When an H atom (neighbours Zn at 1.79 Å (which has 4 O), Zn at 1.97 Å (4 O), In at 2.30 Å (5 O); nearest O at 2.30 and 2.36 Å) at interstitial H (charge 0; as H on metal; nearest metals Zn at 1.8 Å, Zn at 2.0 Å, In at 2.3 Å, Ga at 2.7 Å and Ga at 3.1 Å) in non-crystalline InGaZnO4 formed by cooling at 270 kelvin per picosecond is calculated with HSE06 on r2SCAN geometries (remark: a learned potential made the glass; this form is never the stable one in HSE06), the l = 0 component of the spin population in the atom's PAW augmentation sphere is 0.217 electrons.
When a Ga atom (neighbours O at 1.84, 1.85, 1.85 and 1.90 Å; nearest metal Ga at 3.03 Å; 4.43 Å from the defect) at an O vacancy (charge +1; the missing O was bonded to 3 Ga; nearest metals Ga at 1.5 Å, Ga at 2.0 Å, Ga at 2.9 Å, Zn at 3.4 Å and Ga at 3.5 Å) in amorphous gallium zinc oxide with an atomic Ga:Zn ratio of 2:1 is calculated with r2SCAN (remark: a learned potential made the glass; this form is never the stable one in HSE06), the l = 0 component of the spin population in the atom's PAW augmentation sphere is 0.003 electrons, the on-site p spin magnetisation within the PAW radius is 0.004 electrons and the atomic d spin population ρ_d within the PAW radius is 0.002 electrons.
When an In atom (neighbours O at 2.07, 2.10, 2.13, 2.19 and 2.27 Å; nearest metal Zn at 2.98 Å; 4.03 Å from the defect) at an O vacancy (charge +1; the missing O was bonded to 2 In and 2 Zn; nearest metals Zn at 1.8 Å, In at 2.1 Å, Zn at 2.2 Å, In at 2.9 Å and Zn at 3.0 Å) in amorphous indium zinc oxide with an atomic In:Zn ratio of 1:3 is calculated with LAK on r2SCAN geometries (remark: a learned potential made the glass; it may ionize in a larger cell; this form is never the stable one in HSE06), the l = 0 component of the spin population in the atom's PAW augmentation sphere is 0.001 electrons, the on-site p spin magnetisation within the PAW radius is 0.001 electrons and the atomic d spin population ρ_d within the PAW radius is 0.000 electrons.
We ran HSE06 on r2SCAN geometries on an H atom (neighbours Zn at 1.65 Å (which has 3 O), Zn at 1.68 Å (3 O); nearest O at 2.71 and 2.74 Å) at an O vacancy holding two H (charge +1; as two H on metals; the missing O was bonded to 4 Zn; nearest metals Zn at 1.8 Å, Zn at 1.9 Å, Zn at 2.3 Å, Zn at 2.4 Å and Zn at 3.1 Å) in amorphous indium zinc oxide with an atomic In:Zn ratio of 1:5 (remark: a learned potential made the glass; the structure isn't a minimum in HSE06; this form is never the stable one in HSE06) and found that its l = 0 component of the spin population in the atom's PAW augmentation sphere is 0.001 electrons.
We ran r2SCAN on an O atom (neighbours Zn at 1.97 Å (which has 4 O), Zn at 2.03 Å (4 O), Zn at 2.04 Å (4 O), Zn at 2.14 Å (4 O); H at 2.28 Å; 2.28 Å from the defect) with the most spin in its sphere at interstitial H (charge 0; as H on metal; nearest metals Zn at 1.7 Å, Zn at 1.8 Å, Zn at 1.9 Å, Zn at 2.8 Å and Zn at 3.5 Å) in amorphous gallium zinc oxide with an atomic Ga:Zn ratio of 1:2 (remark: a learned potential made the glass; the structure isn't a minimum in HSE06; this form is never the stable one in HSE06) and found that its l = 0 component of the spin population in the atom's PAW augmentation sphere is 0.007 electrons and its on-site p spin magnetisation within the PAW radius is 0.188 electrons.
We ran r2SCAN on an H atom (neighbours Zn at 1.64 Å (which has 3 O), In at 2.10 Å (4 O); nearest O at 2.50 and 2.54 Å) with the most spin in its sphere at an O vacancy holding two H (charge +1; as two H on metals; the missing O was bonded to 1 In and 3 Zn; nearest metals Zn at 1.7 Å, In at 1.9 Å, Zn at 2.2 Å, Zn at 2.7 Å and In at 3.2 Å) in amorphous indium zinc oxide with an atomic In:Zn ratio of 1:2 (remark: a learned potential made the glass; this form is never the stable one in HSE06) and found that its l = 0 component of the spin population in the atom's PAW augmentation sphere is 0.132 electrons.
We ran LAK on r2SCAN geometries on an O atom (neighbours Ga at 1.85 Å (which has 4 O), Zn at 2.01 Å (5 O), Zn at 2.04 Å (4 O), Zn at 2.07 Å (4 O); 2.53 Å from the defect) at interstitial H (charge 0; as H on metal; nearest metals Zn at 1.7 Å, Zn at 1.8 Å, Ga at 3.2 Å, Ga at 3.3 Å and Ga at 3.3 Å) in amorphous gallium zinc oxide with an atomic Ga:Zn ratio of 1:1 (remark: a learned potential made the glass; the structure isn't a minimum in HSE06; this form is never the stable one in HSE06) and found that its l = 0 component of the spin population in the atom's PAW augmentation sphere is 0.004 electrons and its on-site p spin magnetisation within the PAW radius is 0.111 electrons.
We ran LAK on r2SCAN geometries on an In atom (neighbours O at 2.07, 2.13, 2.15, 2.23 and 2.24 Å; nearest metal Zn at 3.03 Å; 2.29 Å from the defect) at an O vacancy (charge +1; the missing O was bonded to 3 In; nearest metals In at 1.8 Å, In at 2.3 Å, In at 3.4 Å, In at 3.6 Å and In at 3.7 Å) in amorphous indium zinc oxide with an atomic In:Zn ratio of 2:1 (remark: a learned potential made the glass; it may ionize in a larger cell; this form is never the stable one in HSE06) and found that its l = 0 component of the spin population in the atom's PAW augmentation sphere is 0.022 electrons, its on-site p spin magnetisation within the PAW radius is 0.026 electrons and its atomic d spin population ρ_d within the PAW radius is 0.011 electrons.
When a Zn atom (neighbours O at 1.93, 1.95, 1.98 and 2.36 Å; H at 1.78 Å; nearest metal Zn at 2.69 Å; 1.78 Å from the defect) at interstitial H (charge 0; as H on metal; nearest metals Zn at 1.7 Å, Zn at 1.8 Å, Zn at 2.1 Å, Zn at 3.5 Å and Ga at 3.5 Å) in amorphous multicomponent oxide with In, Ga and Zn cations in a mole ratio of 2:1:3 is calculated with HSE06 on r2SCAN geometries (remark: a learned potential made the glass; the structure isn't a minimum in HSE06; this form is never the stable one in HSE06), the l = 0 component of the spin population in the atom's PAW augmentation sphere is -0.012 electrons, the on-site p spin magnetisation within the PAW radius is -0.006 electrons and the atomic d spin population ρ_d within the PAW radius is 0.051 electrons.
When an In atom (neighbours O at 2.08, 2.08, 2.20, 2.23, 2.29 and 2.50 Å; nearest metal Ga at 3.03 Å; 3.99 Å from the defect) at interstitial H (charge 0; as H on metal; nearest metals Zn at 1.8 Å, Ga at 2.2 Å, In at 2.5 Å, Ga at 3.2 Å and Ga at 3.4 Å) in amorphous multicomponent oxide with In, Ga and Zn cations in a mole ratio of 2:3:1 is calculated with LAK on r2SCAN geometries (remark: a learned potential made the glass; the structure isn't a minimum in HSE06; this form is never the stable one in HSE06), the l = 0 component of the spin population in the atom's PAW augmentation sphere is -0.002 electrons, the on-site p spin magnetisation within the PAW radius is 0.001 electrons and the atomic d spin population ρ_d within the PAW radius is 0.003 electrons.
When an O atom (neighbours Ga at 1.85 Å (which has 3 O), Ga at 1.87 Å (4 O), In at 2.13 Å (5 O); 3.13 Å from the defect) at an O vacancy holding one H (charge 0; as H on metal; the missing O was bonded to 2 Ga and 1 Zn; nearest metals Ga at 1.7 Å, Ga at 1.8 Å, Zn at 2.0 Å, Ga at 3.5 Å and Zn at 3.6 Å) in amorphous multicomponent oxide with In, Ga and Zn cations in a mole ratio of 1:3:2 is calculated with HSE06 on r2SCAN geometries (remark: a learned potential made the glass; this form is never the stable one in HSE06), the l = 0 component of the spin population in the atom's PAW augmentation sphere is 0.007 electrons and the on-site p spin magnetisation within the PAW radius is 0.053 electrons.
We ran r2SCAN on a Ga atom (neighbours O at 1.84, 1.87 and 1.92 Å; nearest metal Ga at 2.98 Å; 1.61 Å from the defect) with the most spin in its sphere at an O vacancy (charge +1; the missing O was bonded to 2 Ga and 1 Zn; nearest metals Ga at 1.6 Å, Zn at 2.0 Å, Ga at 2.5 Å, Ga at 2.8 Å and Ga at 3.2 Å) in amorphous gallium zinc oxide with an atomic Ga:Zn ratio of 5:1 (remark: a learned potential made the glass; this form is never the stable one in HSE06) and found that its l = 0 component of the spin population in the atom's PAW augmentation sphere is 0.150 electrons, its on-site p spin magnetisation within the PAW radius is 0.124 electrons and its atomic d spin population ρ_d within the PAW radius is 0.003 electrons.
When a Ga atom (neighbours O at 1.83, 1.84 and 1.84 Å; nearest metal Ga at 2.92 Å; 1.72 Å from the defect) with the most spin in its sphere at an O vacancy (charge +1; the missing O was bonded to 1 In and 2 Ga; nearest metals Ga at 1.7 Å, Ga at 2.2 Å, In at 2.2 Å, In at 3.2 Å and Ga at 3.2 Å) in amorphous indium gallium oxide with an atomic In:Ga ratio of 3:1 is calculated with r2SCAN (remark: a learned potential made the glass; this form is never the stable one in HSE06), the l = 0 component of the spin population in the atom's PAW augmentation sphere is 0.084 electrons, the on-site p spin magnetisation within the PAW radius is 0.105 electrons and the atomic d spin population ρ_d within the PAW radius is 0.009 electrons.
We ran HSE06 on r2SCAN geometries on an O atom (neighbours Ga at 1.85 Å (which has 3 O), Ga at 1.86 Å (4 O), Zn at 1.99 Å (4 O); 2.88 Å from the defect) at an O vacancy (charge +1; the missing O was bonded to 1 In, 2 Ga and 1 Zn; nearest metals Ga at 1.8 Å, In at 2.4 Å, Ga at 2.4 Å, Zn at 2.4 Å and Ga at 3.5 Å) in amorphous multicomponent oxide with In, Ga and Zn cations in a mole ratio of 1:2:1 (remark: a learned potential made the glass; this form is never the stable one in HSE06) and found that its l = 0 component of the spin population in the atom's PAW augmentation sphere is 0.006 electrons and its on-site p spin magnetisation within the PAW radius is 0.063 electrons.
We ran LAK on r2SCAN geometries on a Ga atom (neighbours O at 1.85, 1.85 and 1.89 Å; nearest metal Ga at 2.82 Å; 1.41 Å from the defect) with the most spin in its sphere at an O vacancy holding one H (charge 0; as H on metal; the missing O was bonded to 3 Ga; nearest metals Ga at 1.4 Å, Ga at 1.8 Å, Ga at 2.6 Å, Ga at 3.4 Å and Ga at 3.5 Å) in amorphous Ga2O3 (remark: a learned potential made the glass; this form is never the stable one in HSE06) and found that its l = 0 component of the spin population in the atom's PAW augmentation sphere is 0.113 electrons, its on-site p spin magnetisation within the PAW radius is 0.107 electrons and its atomic d spin population ρ_d within the PAW radius is 0.007 electrons.
When a Zn atom (neighbours O at 1.90, 1.92 and 2.01 Å; nearest metal Ga at 2.83 Å; 2.14 Å from the defect) at an O vacancy (charge +1; the missing O was bonded to 1 Ga and 3 Zn; nearest metals Ga at 1.8 Å, Zn at 1.9 Å, Zn at 2.1 Å, Zn at 2.6 Å and Zn at 3.3 Å) in amorphous multicomponent oxide with In, Ga and Zn cations in a mole ratio of 1:3:6 is calculated with HSE06 on r2SCAN geometries (remark: a learned potential made the glass; this form is never the stable one in HSE06), the l = 0 component of the spin population in the atom's PAW augmentation sphere is 0.008 electrons, the on-site p spin magnetisation within the PAW radius is 0.020 electrons and the atomic d spin population ρ_d within the PAW radius is 0.012 electrons.
When an O atom (neighbours Ga at 1.90 Å (which has 3 O), Ga at 1.90 Å (4 O), In at 2.18 Å (5 O), In at 2.53 Å (6 O); 3.23 Å from the defect) at an O vacancy holding one H (charge 0; as H on metal; the missing O was bonded to 1 Ga and 3 Zn; nearest metals Zn at 1.7 Å, Ga at 1.8 Å, Zn at 2.0 Å, In at 3.2 Å and Ga at 3.5 Å) in amorphous multicomponent oxide with In, Ga and Zn cations in a mole ratio of 3:2:1 is calculated with LAK on r2SCAN geometries (remark: a learned potential made the glass; this form is never the stable one in HSE06), the l = 0 component of the spin population in the atom's PAW augmentation sphere is 0.004 electrons and the on-site p spin magnetisation within the PAW radius is 0.063 electrons.
When a Zn atom (neighbours O at 1.97, 1.99, 2.00 and 2.01 Å; nearest metal Zn at 2.64 Å; 4.08 Å from the defect) at an O vacancy (charge +1; the missing O was bonded to 1 In and 3 Zn; nearest metals In at 1.6 Å, Zn at 2.0 Å, Zn at 2.2 Å, Zn at 2.6 Å and Zn at 3.0 Å) in amorphous multicomponent oxide with In, Ga and Zn cations in a mole ratio of 5:1:6 is calculated with HSE06 on r2SCAN geometries (remark: a learned potential made the glass; this form is never the stable one in HSE06), the l = 0 component of the spin population in the atom's PAW augmentation sphere is 0.002 electrons, the on-site p spin magnetisation within the PAW radius is 0.002 electrons and the atomic d spin population ρ_d within the PAW radius is 0.002 electrons.
When a Zn atom (neighbours O at 1.89, 1.90 and 2.00 Å; nearest metal Zn at 2.65 Å; 1.94 Å from the defect) at an O vacancy (charge +1; the missing O was bonded to 4 Zn; nearest metals Zn at 1.8 Å, Zn at 1.9 Å, Zn at 2.0 Å, Zn at 2.4 Å and Zn at 3.1 Å) in amorphous gallium zinc oxide with an atomic Ga:Zn ratio of 1:5 is calculated with r2SCAN (remark: a learned potential made the glass; this form is never the stable one in HSE06), the l = 0 component of the spin population in the atom's PAW augmentation sphere is 0.041 electrons, the on-site p spin magnetisation within the PAW radius is 0.055 electrons and the atomic d spin population ρ_d within the PAW radius is 0.016 electrons.
When an O atom (neighbours Zn at 1.90 Å (which has 3 O), Zn at 2.00 Å (4 O), Zn at 2.03 Å (5 O), Zn at 2.06 Å (4 O); 2.94 Å from the defect) at an O vacancy (charge +1; the missing O was bonded to 4 Zn; nearest metals Zn at 1.8 Å, Zn at 1.9 Å, Zn at 2.0 Å, Zn at 2.3 Å and Ga at 3.5 Å) in amorphous multicomponent oxide with In, Ga and Zn cations in a mole ratio of 1:1:4 is calculated with HSE06 on r2SCAN geometries (remark: a learned potential made the glass; this form is never the stable one in HSE06), the l = 0 component of the spin population in the atom's PAW augmentation sphere is 0.002 electrons and the on-site p spin magnetisation within the PAW radius is 0.049 electrons.
When a Ga atom (neighbours O at 1.82, 1.84, 1.84 and 1.88 Å; nearest metal In at 3.05 Å; 4.82 Å from the defect) at an O vacancy (charge +1; the missing O was bonded to 2 In and 2 Ga; nearest metals Ga at 1.8 Å, Ga at 1.9 Å, In at 2.6 Å, In at 2.9 Å and Ga at 3.4 Å) in amorphous indium gallium oxide with an atomic In:Ga ratio of 2:1 is calculated with LAK on r2SCAN geometries (remark: a learned potential made the glass; this form is never the stable one in HSE06), the l = 0 component of the spin population in the atom's PAW augmentation sphere is 0.004 electrons, the on-site p spin magnetisation within the PAW radius is 0.005 electrons and the atomic d spin population ρ_d within the PAW radius is 0.001 electrons.
We ran r2SCAN on a Zn atom (neighbours O at 1.88, 1.88, 2.00 and 2.30 Å; H at 1.72 Å; nearest metal In at 3.16 Å; 1.72 Å from the defect) at interstitial H (charge 0; as H on metal; nearest metals Zn at 1.7 Å, In at 1.8 Å, Zn at 2.7 Å, Ga at 3.3 Å and In at 3.4 Å) in amorphous multicomponent oxide with In, Ga and Zn cations in a mole ratio of 1:1:2 (remark: a learned potential made the glass; the structure isn't a minimum in HSE06; this form is never the stable one in HSE06) and found that its l = 0 component of the spin population in the atom's PAW augmentation sphere is -0.008 electrons, its on-site p spin magnetisation within the PAW radius is -0.005 electrons and its atomic d spin population ρ_d within the PAW radius is 0.087 electrons.
When an O atom (neighbours Ga at 1.96 Å (which has 3 O), In at 2.15 Å (4 O), In at 2.23 Å (5 O), In at 2.35 Å (6 O); 2.56 Å from the defect) at an O vacancy holding one H (charge 0; as H on metal; the missing O was bonded to 3 In and 1 Ga; nearest metals Ga at 1.6 Å, In at 2.3 Å, In at 2.5 Å, In at 3.6 Å and Ga at 3.8 Å) in amorphous multicomponent oxide with In, Ga and Zn cations in a mole ratio of 3:1:1 is calculated with LAK on r2SCAN geometries (remark: a learned potential made the glass; it may ionize in a larger cell; this form is never the stable one in HSE06), the l = 0 component of the spin population in the atom's PAW augmentation sphere is 0.013 electrons and the on-site p spin magnetisation within the PAW radius is 0.064 electrons.
When an In atom (neighbours O at 2.13, 2.14, 2.14, 2.14, 2.21 and 2.33 Å; nearest metal Ga at 3.14 Å; 4.87 Å from the defect) at an O vacancy (charge +1; the missing O was bonded to 1 In and 2 Ga; nearest metals Ga at 1.7 Å, In at 1.9 Å, Ga at 2.3 Å, Ga at 3.2 Å and Ga at 3.4 Å) in amorphous indium gallium oxide with an atomic In:Ga ratio of 1:5 is calculated with LAK on r2SCAN geometries (remark: a learned potential made the glass; this form is never the stable one in HSE06), the l = 0 component of the spin population in the atom's PAW augmentation sphere is 0.001 electrons, the on-site p spin magnetisation within the PAW radius is 0.001 electrons and the atomic d spin population ρ_d within the PAW radius is 0.001 electrons.